Pd₂PtGa₈ (C2/m) by r²SCAN -> ε_2 at 3 eV excluding the intraband (Drude) term 15, ε_2 at 5 eV excluding the intraband (Drude) term 8.1
Ba₆TlSb₂I₃ (C2/m) by r2SCAN+rVV10 -> heat of formation -1.44 eV atom⁻¹
Sr₆Bi₂SbN (P2₁/c) by r2SCAN shifted to the HSE06 gap with spin–orbit coupling -> calculated absorption edge offset above E_g 0.02 eV, direct absorption edge (α = 10 μm⁻¹) 1.71 eV, direct contribution to the absorption coefficient at 589 nm 25 per μm, theoretical maximum power conversion efficiency of a 0.5 μm thick solar cell from direct absorption 22.4 %
DyZnPO (R-3m) by r²SCAN -> density-of-states mass of conduction electrons 1.6 m_e, effective density of states for electrons at T = 300 K 5.2e+19 cm⁻³, E_CB2 − E_CB1 0.46 eV, hole mass 0.48 m_e, valence-band density-of-states effective mass 1.3 m_e, effective DOS N_v (T = 300 K) 3.7e+19 cm⁻³
FeNbTe₂ (Pmna) by r2SCAN+rVV10 -> Fe-projected spin moment magnitude from a calculation with spin-orbit coupling 2.52 Bohr magnetons, Nb-projected spin moment magnitude from a calculation with spin-orbit coupling 0.35 Bohr magnetons, total spin mag. moment incl. SO coupling 2.10 μB per formula unit
LaPd₂Ag (R3̄m) by r²SCAN -> CIE L* 74, CIELAB red-green coordinate a* 4, b* (CIELAB color) 1, colour coordinate C* (CIELAB) 4
Tl₂AuBr₅ (C2/m) by r2SCAN+rVV10 -> mean Tl Bader volume 30.4 Å^3, mean Au Bader volume 22.8 Å^3, mean Br Bader volume 33.1 Å^3
CoSnGe (F4̄3m) by r²SCAN -> incompressibility 120 GPa
LaAuSbS (R3̄m) by r2SCAN+rVV10 -> Fermi-level DOS projected onto La 5d orbitals (per eV per La atom) 0.22, Fermi-level DOS projected onto La 4f orbitals (per eV per La atom) 0.054, Fermi-level DOS projected onto Au 5d orbitals (per eV per Au atom) 0.094, Fermi-level DOS projected onto Sb 5s orbitals (per eV per Sb atom) 0.020, Fermi-level DOS projected onto Sb 5p orbitals (per eV per Sb atom) 0.47, Fermi-level DOS projected onto S 3p orbitals (per eV per S atom) 0.063
Cs₃SmP₂S₈ (P2₁/c) by r2SCAN+rVV10 -> E(VB) − E(VB−1) 0.00 eV
Cu₂S (Pnma) by r²SCAN -> slope of E_g versus pressure -63.3 meV/GPa, calculated dE_g/d ln V 3.68 eV, calculated rate of change of the minimum vertical gap with the natural logarithm of volume 4.50 eV, bulk modulus 58.1 GPa
Sn₂VF₈ (C2/m) by r2SCAN+U+rVV10 -> in-plane electron effective mass 40 m_e, density-of-states mass of conduction electrons 20 m_e, effective density of states for electrons at T = 300 K 2.2e+21 cm⁻³, energy separation to the next conduction band of the same spin 0.00 eV, exchange splitting between the conduction band minima of the two spin channels 0.72 eV, hole mass 3.6 m_e
Y₃Cu₂In₃ (P6̄2m) by r²SCAN -> CIE L* 76, CIELAB red-green coordinate a* 5, b* (CIELAB color) 4, colour coordinate C* (CIELAB) 7
HfNbSnC (P6₃mc), 119Sn Mössbauer effect by r²SCAN -> Sn isomer shift relative to CaSnO₃ or SnO₂ 1.97 mm/s, quadrupolar splitting for Sn 2.19 mm/s, principal EFG component V_zz at the Sn site -26.4 ×10²¹ V/m², electric field gradient asymmetry η at the tin nucleus 0.00
ScHfNi₂Ga₄ (Amm2) by r²SCAN -> unscreened Drude ħω_p 3.59 eV, lowest principal unscreened plasma frequency 2.15 eV, lowest plasmon energy 15.25 eV, solar absorptivity of the opaque material 46 %, light transmittance τ_v of a 10 nm layer 24 %, hyperbolic window width 0.00 eV
PbZr₃O₄F₆ (Fm3̄m) by r²SCAN -> slope of E_g versus pressure -16.5 meV/GPa, calculated dE_g/d ln V 2.87 eV, calculated rate of change of the minimum vertical gap with the natural logarithm of volume -0.04 eV, bulk modulus 175 GPa